With r²SCAN, we obtain for tetragonal Ir4 Pd1 (I4/m, no. 87) an a of 6.089 Å, a cell parameter along the c axis of 3.856 Å, a mass per unit volume of 20.33 g/cm^3, an average nearest-neighbour interatomic distance of 2.684 Å and a mean interatomic distance between palladium and its 12 nearest neighbouring atoms of 2.733 Å.